{"formula": "coesite (SiO2)", "sg": "C2/c", "xc": "DD-r²SCANH", "smallest vertical gap relative to the band gap Eg, both from DD-r2SCANH [eV]": 0.20}